Computed values

α-cristobalite SiO2(101) surface with 4.9 single silanol groups per nm², band of the Mo-N stretch of N bonded to two C and Mo (one mode per cell) at the reacting site after the step O-H* + Mo(NtBu)2(NMe2)2 → O-Mo(NtBu)2(NMe2)* + HNMe2, 1.6 nm² cell; DFT-PBEsol (remark: such values missed their lab check in r2SCAN+rVV10; the product may have lower forms); harmonic wavenumber 575 cm-1
TaAs (tantalum arsenide) [No. 109], freestanding nanowire (growth direction [110], diameter 1.62 nm), 58 atoms per repeat, as Ta29As29, 300 K, current along the wire; DFT-r2SCAN (remark: not checked against measurements; partly reconstructed from the ideal cut; a lower structure may have been missed); ballistic conductance for a Fermi level shift of -0.2 eV 4.86 G₀; ballistic conductance for a Fermi level shift of -0.1 eV 3.29 G₀; ballistic conductance for a Fermi level shift of +0.1 eV 3.29 G₀; ballistic conductance for a Fermi level shift of +0.2 eV 3.71 G₀
(0001)-oriented hexagonal La2O3 with a hydroxylated surface (OH coverage: 10.0 nm⁻²), band of the O-H stretch of weakly hydrogen-bonded OH bonded to Hf and two La (one mode per cell) at the reacting site before the step O-HfCl3* + H2O → O-HfCl2(OH)* + HCl (earlier: HfCl4 binds at O-H and loses Cl as HCl), 1.2 nm² cell; r²SCAN+rVV10 (remark: such values missed their lab check in r2SCAN+rVV10; one of several forms of this termination); harmonic wavenumber 3696 cm-1; harmonic wavenumber after deuteration (H → D) 2688 cm-1
bare β-Ga2O3 (010) surface, C atom (bonded to O and 2 C, and to O of the surface) of intact adsorbed hexafluoroacetylacetone (enol), coverage 0.73 per nm²; PBEsol ΔSCF on r²SCAN+rVV10 geometries (remark: its lab check passed, but had no case like this; the surface is metastable, as it has a lower form; at best metastable, as a reacted form is lower; a bond of the surface opens); binding energy Eb of the carbon 1s level with respect to the vacuum level of the surface without adsorbates (calibrated to one measured line) 294.46 eV
Sc-substituted ZnO in the zinc blende structure, 8.33% of cation sites, charge-balanced by empty cation sites (4.17% of cation sites), stress-free, one quasi-random Zn42Sc4O48 cell; r²SCAN+rVV10 (remark: not checked against measurements); energy difference from the wurtzite phase, E − E_wurtzite 12.5 meV per formula unit
gaseous AlMe2(hmds), name: (bis(trimethylsilyl)amido)dimethylaluminium; binary-encounter-Bethe (BEB) theory on Hartree-Fock orbitals with an ωB97M-V threshold (remark: this method missed its lab check); maximum total electron-impact ionization cross section 33.8 Å²
AlN (aluminum nitride), defect pair of B on the Al site and Ca on the Al site, charge -1, Cs symmetry; RPBE at r²SCAN's lattice; shortest B–N bond length at the defect 1.461 Å
reactant complex of the gas-phase reaction MoH2Cp2 + Si(OH)(CH3)(OSiH3)2 → MoH(OSi(CH3)(OSiH3)2)Cp2 + H2, singlet; second reactant: a molecular model of a silanol beside a methyl; surface modeled: a low-k organosilicate; ωB97X-D3(BJ); hydrogen–hydrogen distance for the bond formed by the reaction 1.84 Å; bond order (Mayer) of the H-H bond created by the reaction 0.05
a shorted capacitor of wurtzite AlN (0001) between Pt(111) electrodes, 8 cation planes thick, fcc Pt strained to fit the film, abrupt single-domain model, with 1/3 N removed for each outermost cation at its top interface, polarized toward the top interface; r²SCAN+rVV10 (remark: not checked against measurements; an electrode reconstructed); normal component of the electric field within the film (negative if directed against the polarisation) -11.4 MV/cm
4H-SiC [P63mc], Ga on Si's site next to Ti on Si's site, 4H polytype, charge 0, spin 1/2, on the hexagonal site of Si and the quasi-cubic site of Si, about Cs symmetry, nucleus: Ga with 4 C at 1.98 to 2.05 Å, part of the defect, 2.02 Å from the atom with the most spin; DFT-HSE06 (remark: probably depends on the cell's size; the isotropic part lacks core polarization); ⁶⁹Ga isotropic hyperfine coupling -134 MHz; axial hyperfine coupling constant b of ⁶⁹Ga (with A∥ = a + 2b) 25.7 MHz
H penetration into TiSi(210) (Si/Ti termination), axes b < c < a, 1.0 H atoms/nm², from its most stable site on the surface to that up to 2.15 Å deep; r²SCAN+rVV10 on rescaled rev-vdW-DF2 geometries (remark: not checked against measurements); overall barrier height excluding zero-point energy 0.54 eV
ordered Hf0.5Zr0.5O2 [No. 7], defect pair of Ta on the Hf site and the O self-interstitial, an ordered alloy, in its lowest form at each charge; DFT-HSE06 (remark: not checked against measurements); (2−/−) charge transition level above the VBM 4.93 eV; rate of change with pressure of ET − EV for the (-1/-2) level 23 meV/GPa; pressure dependence of the (-1/-2) level depth below EC, d(EC − ET)/dP -12 meV/GPa